Computed values

Compound & Case & Method & Remark & Result \\
\hline
4H-SiC & complex of S at the C position and Ti at the Si position, 4H polytype, charge +1, spin 1/2, on the quasi-cubic site of C and the quasi-cubic site of Si, about Cs symmetry, nucleus: C with 3 Si at 1.83 to 1.87 Å and 1 Ti at 1.97 Å, 1.97 Å from the atom with the most spin & HSE06 & not fully relaxed & isotropic ¹³C hyperfine coupling a -9.04 MHz; axial ¹³C hyperfine coupling b (A∥ = a + 2b) 0.77 MHz; net spin on the atom (in its Voronoi cell) -0.011 electrons; net s spin on the atom (in its PAW sphere) -0.002 electrons; net p spin on the atom (in its PAW sphere) -0.014 electrons \\
cubic diamond (C) & substitutional In dopant, charge 0, spin 1/2, about C3v symmetry, nucleus: C with 4 C at 1.52 to 1.54 Å, 3.66 Å from the atom with the most spin, mean of 3 alike & PBEsol on HSE06 geometries & - & isotropic ¹³C hyperfine coupling a 5.49 MHz; axial ¹³C hyperfine coupling b (A∥ = a + 2b) 1.59 MHz; net spin on the atom (in its Voronoi cell) 0.010 electrons \\